harmonic transition-state theory on r²SCAN+rVV10//rev-vdW-DF2 gives the reaction SiCH3* → CH3* + Si* on Si/Ti-terminated C54-TiSi2(131) (axes a < b < c) (remark: the same calculation in rev-vdW-DF2 missed its lab check on barriers) a log10(kf/s⁻¹) at 200 °C of 5.9, a log10(kf/s⁻¹) at 300 °C of 7.1, a log10(kf/s⁻¹) at 400 °C of 8.0 and a log10 of the reverse rate coefficient in s⁻¹ per surface site at 300 °C, for unit coverages of the reacting species of 8.9.
harmonic transition-state theory on r²SCAN+rVV10//rev-vdW-DF2 predicts that Ru(C6H6)(CHD)(ad) → Ru(C6H6)(ad) + CHD(ad) on ruthenium (10-11) (chd: 1,3-cyclohexadiene) (remark: the same calculation in rev-vdW-DF2 missed its lab check on barriers; the path may rise further; only an estimate, as no saddle converged) has a log10(kf/s⁻¹) at 200 °C of 1.2, a log10(kf/s⁻¹) at 300 °C of 3.3, a log10(kf/s⁻¹) at 400 °C of 4.7 and a base-10 logarithm of the reactive sticking coefficient at 300 °C of 0.0.